[HSE06 on r²SCAN geometries] amorphous In-Ga oxide (In:Ga = 1:5), Ga atom (bonded to 4 O; 3.88 Å from the defect) at an O vacancy (charge 0; the missing O was bonded to 3 Ga; nearest metals Ga at 1.5 Å, Ga at 1.6 Å, Ga at 2.2 Å, Ga at 3.5 Å and Ga at 3.9 Å) (remark: such values missed their lab check; a learned potential made the glass): quadrupole coupling C_Q of ⁷¹Ga = 16.2 MHz
[DFT (r2SCAN)] In-Ga-Zn oxide (amorphous, 1:2:1 metal atomic ratio), Ga atom (bonded to 4 O; 2.69 Å from the defect) at interstitial H (charge -1; as a hydroxyl; nearest metals Zn at 2.4 Å, Ga at 2.5 Å, Zn at 2.6 Å, Ga at 2.7 Å and Zn at 2.7 Å) (remark: such values missed their lab check; a learned potential made the glass; it may ionize in a larger cell; metals trap two of the electrons, and in HSE06 such forms are almost never as stable as charge +1): quadrupole coupling C_Q of ⁷¹Ga = -14.7 MHz, field-gradient asymmetry η = 0.03
[HSE06 on r²SCAN geometries] amorphous ternary oxide containing indium and gallium in a mole ratio of 1 to 2, Ga atom (bonded to 4 O at 1.82 to 1.89 Å), pristine, quenched model 1 (remark: such values missed their lab check; a learned potential made the glass; the sign means little, as η is near 1): quadrupole coupling C_Q of ⁷¹Ga = -17.9 MHz
[LAK on r²SCAN geometries] InGaZnO4 (amorphous, low density, 5.53 g/cm³), Ga atom (bonded to 4 O; 3.25 Å from the defect) at interstitial H (charge -1; as H on metal; nearest metals In at 1.8 Å, In at 2.3 Å, Ga at 3.2 Å, Zn at 3.5 Å and Ga at 3.5 Å) (remark: such values missed their lab check; a learned potential made the glass; usually not the lowest form at this charge): quadrupole coupling C_Q of ⁷¹Ga = -12.5 MHz
[DFT (r2SCAN)] In-Ga-Zn oxide (amorphous, 1:4:1 metal atomic ratio), Ga atom (with a share of the trapped electrons; neighbours O at 1.84, 1.86 and 1.92 Å; nearest metal In at 2.59 Å; 2.91 Å from the defect) at an O vacancy holding one H (charge -1; as H on metal; the missing O was bonded to 3 Ga; nearest metals Ga at 1.8 Å, Ga at 2.0 Å, Ga at 2.3 Å, In at 2.8 Å and Ga at 2.9 Å) (remark: such values missed their lab check; a learned potential made the glass; metals trap two of the electrons, and in HSE06 such forms are almost never as stable as charge +1; includes a lasting rearrangement of the glass): quadrupole coupling C_Q of ⁷¹Ga = -13.3 MHz, field-gradient asymmetry η = 0.44
[HSE06 on r²SCAN geometries] In-Ga-Zn oxide (amorphous, 2:1:1 metal atomic ratio), Ga atom (bonded to 5 O at 1.84 to 2.21 Å), pristine, quenched model 3 (remark: such values missed their lab check; a learned potential made the glass): quadrupole coupling C_Q of ⁷¹Ga = -19.3 MHz
[DFT (r2SCAN)] amorphous ternary oxide containing indium and gallium in a mole ratio of 3 to 1, Ga atom (bonded to 4 O; 3.98 Å from the defect) at an O vacancy holding one H (charge -1; as H on metal; the missing O was bonded to 2 In and 1 Ga; nearest metals In at 2.0 Å, In at 2.0 Å, In at 3.4 Å, In at 3.4 Å and In at 3.5 Å) (remark: such values missed their lab check; a learned potential made the glass; metals trap two of the electrons, and in HSE06 such forms are almost never as stable as charge +1): quadrupole coupling C_Q of ⁷¹Ga = 14.9 MHz, field-gradient asymmetry η = 0.80
[DFT (r2SCAN)] a-Ga2O3, Ga atom (bonded to 4 O; 3.50 Å from the defect) at interstitial H (charge -1; as a hydroxyl; nearest metals Ga at 2.4 Å, Ga at 2.4 Å, Ga at 2.8 Å, Ga at 3.2 Å and Ga at 3.4 Å) (remark: such values missed their lab check; a learned potential made the glass; metals trap two of the electrons, and in HSE06 such forms are almost never as stable as charge +1; includes a lasting rearrangement of the glass): quadrupole coupling C_Q of ⁷¹Ga = 15.7 MHz, field-gradient asymmetry η = 0.31
[LAK on r²SCAN geometries] amorphous In-Ga-Zn oxide (In:Ga:Zn = 2:2:1), Ga atom (with a share of the trapped electrons; neighbours O at 1.89, 1.90 and 1.90 Å; nearest metal In at 2.59 Å; 2.83 Å from the defect) at interstitial H (charge -1; as a hydroxyl; nearest metals Zn at 2.3 Å, Zn at 2.4 Å, Ga at 2.7 Å, Zn at 2.7 Å and Ga at 2.7 Å) (remark: such values missed their lab check; a learned potential made the glass; the structure isn't a minimum in HSE06; metals trap two of the electrons, and in HSE06 such forms are almost never as stable as charge +1): quadrupole coupling C_Q of ⁷¹Ga = -16.7 MHz, field-gradient asymmetry η = 0.31
[LAK on r²SCAN geometries] In-Ga-Zn oxide (amorphous, 1:3:2 metal atomic ratio), Ga atom (bonded to 5 O at 1.84 to 2.09 Å), pristine, quenched model 7 (remark: such values missed their lab check; a learned potential made the glass; the sign means little, as η is near 1): quadrupole coupling C_Q of ⁷¹Ga = 16.7 MHz
[LAK on r²SCAN geometries] amorphous ternary oxide containing gallium and zinc in a mole ratio of 2 to 1, Ga atom (bonded to 4 O at 1.81 to 1.91 Å), pristine, quenched model 1 (remark: such values missed their lab check; a learned potential made the glass): quadrupole coupling C_Q of ⁷¹Ga = -19.1 MHz
[LAK on r²SCAN geometries] In-Ga-Zn oxide (amorphous, 1:1:2 metal atomic ratio), Ga atom (neighbours O at 1.85, 1.86 and 1.86 Å; H at 1.58 Å; nearest metal Zn at 2.89 Å; 1.58 Å from the defect) at interstitial H (charge -1; as H on metal; nearest metals Ga at 1.6 Å, Zn at 2.1 Å, Zn at 3.0 Å, In at 3.2 Å and Zn at 3.3 Å) (remark: such values missed their lab check; a learned potential made the glass; usually not the lowest form at this charge; includes a lasting rearrangement of the glass): quadrupole coupling C_Q of ⁷¹Ga = -16.0 MHz, field-gradient asymmetry η = 0.32
[DFT (r2SCAN)] amorphous ternary oxide containing gallium and zinc in a mole ratio of 1 to 2, Ga atom (bonded to 4 O; 3.16 Å from the defect) at an O vacancy holding two H (charge 0; as two H on metals; the missing O was bonded to 2 Ga and 1 Zn; nearest metals Ga at 1.8 Å, Zn at 2.0 Å, Zn at 2.5 Å, Zn at 2.6 Å and Zn at 3.5 Å) (remark: such values missed their lab check; a learned potential made the glass; includes a lasting rearrangement of the glass): quadrupole coupling C_Q of ⁷¹Ga = 15.1 MHz, field-gradient asymmetry η = 0.29
[DFT (r2SCAN)] In-Ga-Zn oxide (amorphous, 5:1:6 metal atomic ratio), Ga atom (bonded to 4 O; 3.98 Å from the defect) at interstitial H (charge -1; as a hydroxyl; nearest metals Zn at 2.4 Å, In at 2.6 Å, In at 2.8 Å, In at 2.9 Å and In at 3.1 Å) (remark: such values missed their lab check; a learned potential made the glass; metals trap two of the electrons, and in HSE06 such forms are almost never as stable as charge +1; includes a lasting rearrangement of the glass): quadrupole coupling C_Q of ⁷¹Ga = -14.1 MHz, field-gradient asymmetry η = 0.58
[LAK on r²SCAN geometries] In-Ga-Zn oxide (amorphous, 1:1:4 metal atomic ratio), Ga atom (bonded to 5 O; 3.99 Å from the defect) at an O vacancy holding two H (charge 0; as two H on metals; the missing O was bonded to 1 Ga and 2 Zn; nearest metals Zn at 1.8 Å, Zn at 1.9 Å, Ga at 2.4 Å, Zn at 3.3 Å and Ga at 3.3 Å) (remark: such values missed their lab check; a learned potential made the glass): quadrupole coupling C_Q of ⁷¹Ga = -11.8 MHz
[DFT (r2SCAN)] In-Ga-Zn oxide (amorphous, 10:1:1 metal atomic ratio), Ga atom (bonded to 4 O; 2.69 Å from the defect) at interstitial H (charge +1; as a hydroxyl; nearest metals In at 2.6 Å, In at 2.6 Å, Ga at 2.7 Å, In at 3.1 Å and Zn at 3.2 Å) (remark: such values missed their lab check; a learned potential made the glass): quadrupole coupling C_Q of ⁷¹Ga = 9.9 MHz, field-gradient asymmetry η = 0.52